Simulation summary

compound & symmetry & method & volume per atom [Å³ per atom] \\
\hline
tetragonal CuAlTe2 & No. 122 & HSEsol & 26.8 \\